Computed values

Mg2MoO5 (magnesium molybdenum oxide) (space group #63) was studied in r2SCAN, where its crystallographic density Dx equals 3.949 g/cc, its ⟨dNN⟩ equals 1.926 Å, its a-axis lattice constant equals 3.827 Å, its lattice parameter b equals 9.966 Å, its lattice constant c equals 9.901 Å and its mean distance between the molybdenum site and the 6 closest atoms equals 1.922 Å.
MoWTiHf2N5 (space group #44) was studied in PBEsol, where its crystallographic density Dx equals 12.02 g/cc, its ⟨dNN⟩ equals 2.150 Å, its a-axis lattice constant equals 3.084 Å, its lattice parameter b equals 4.324 Å, its lattice constant c equals 15.64 Å and its mean distance between the molybdenum site and the 6 closest atoms equals 2.168 Å.
Sr3In2O5Se (space group #123) was studied in PBEsol, where its crystallographic density Dx equals 5.699 g/cc, its ⟨dNN⟩ equals 2.363 Å, its a-axis lattice constant equals 4.150 Å, its lattice constant c equals 11.02 Å and its mean first-shell distance at the Sr site equals 2.848 Å.
Y5N3O3 (space group Pmm2) was studied in r2SCAN, where its crystallographic density Dx equals 4.015 g/cc, its ⟨dNN⟩ equals 2.171 Å, its a-axis lattice constant equals 3.754 Å, its lattice parameter b equals 11.22 Å, its lattice constant c equals 5.251 Å and its mean distance between the yttrium site and the 4 closest atoms equals 2.232 Å.
Within PBEsol, the W-Mn-Zn compound WMn2Zn (space group #123) is found to have a crystallographic density Dx of 11.88 g/cc, a ⟨dNN⟩ of 2.536 Å, an a-axis lattice constant of 3.001 Å, a lattice constant c of 5.574 Å and a mean distance between the manganese site and the 12 closest atoms of 2.657 Å.
Within r2SCAN, Nb4LiAlC2 (niobium lithium aluminum carbide) (space group #187) is found to have a crystallographic density Dx of 5.853 g/cc, a ⟨dNN⟩ of 2.374 Å, an a-axis lattice constant of 3.106 Å, a lattice constant c of 14.59 Å and a mean distance between the lithium site and the 12 closest atoms of 3.127 Å.
Within HSE06, KIrSe2 (potassium iridium selenide) (space group #164) is found to have a crystallographic density Dx of 7.000 g/cc, a ⟨dNN⟩ of 2.710 Å, an a-axis lattice constant of 3.844 Å, a lattice constant c of 7.218 Å and a mean distance between the selenium site and the 3 closest atoms of 2.521 Å.
Within r2SCAN, the W-Cu compound W5Cu (space group #12) is found to have a crystallographic density Dx of 17.53 g/cc, a ⟨dNN⟩ of 2.643 Å, an a-axis lattice constant of 9.133 Å, a lattice parameter b of 2.643 Å, a lattice constant c of 8.715 Å and a conventional unit cell angle β of 117.7 degrees.
Within r2SCAN, Hf3Ti3Ni4Zn2 (space group I4mm) (I4mm order with 78% unlike pairs) is found to have a crystallographic density Dx of 9.498 g/cc, a ⟨dNN⟩ of 2.663 Å, an a-axis lattice constant of 4.376 Å and a lattice constant c of 19.08 Å.
Within PBEsol, the Cr-Os-Al compound CrOs3Al2 (space group #65) is found to have a crystallographic density Dx of 14.19 g/cc, a ⟨dNN⟩ of 2.559 Å, an a-axis lattice constant of 4.230 Å, a lattice parameter b of 12.66 Å, a lattice constant c of 2.957 Å and a mean first-shell distance at the Os site of 2.715 Å.
Within HSE06, NaLiZnTe2 (sodium lithium zinc telluride) (space group #156) is found to have a crystallographic density Dx of 4.389 g/cc, a ⟨dNN⟩ of 2.774 Å, an a-axis lattice constant of 4.470 Å, a lattice constant c of 7.663 Å and a mean distance between the tellurium site and the 4 closest atoms of 2.734 Å.
Within r2SCAN, RuPtP (ruthenium platinum phosphide) (space group #216) (-0.5% biaxial strain in the (110) plane) is found to have a crystallographic density Dx of 12.61 g/cc, a ⟨dNN⟩ of 2.401 Å, a distance from platinum to the closest atom in its first coordination shell of 2.404 Å, a longest center-to-vertex distance in the Pt coordination polyhedron of 2.415 Å and an ε⊥ (normal to the (110) plane) of 0.527 %.
the V-Sn compound VSn2 (space group #140) was studied in r2SCAN, where its crystallographic density Dx equals 7.933 g/cc, its ⟨dNN⟩ equals 2.782 Å, its a-axis lattice constant equals 6.766 Å, its lattice constant c equals 5.274 Å and its shortest interatomic distance involving Sn equals 2.854 Å.
SbS (space group #15) (at 3 GPa) was studied in r2SCAN+D3(BJ), where its crystallographic density Dx equals 5.200 g/cc, its ⟨dNN⟩ equals 2.466 Å and its mean distance between the antimony site and the 2 closest atoms equals 2.479 Å.
Within PBEsol, Ag2PdSe2 (silver palladium selenide) (space group #36) is found to have a crystallographic density Dx of 8.285 g/cc, a ⟨dNN⟩ of 2.560 Å, an a-axis lattice constant of 3.597 Å, a lattice parameter b of 9.392 Å, a lattice constant c of 11.39 Å and a mean first-shell distance at the Ag site of 2.868 Å.
C6H5IN2 (space group #2) was studied in r2SCAN+D3(BJ), where its crystallographic density Dx equals 2.079 g/cc, its ⟨dNN⟩ equals 1.202 Å, its a-axis lattice constant equals 6.086 Å, its lattice parameter b equals 7.418 Å, its lattice constant c equals 9.196 Å and its mean first-shell distance at the I site equals 2.377 Å.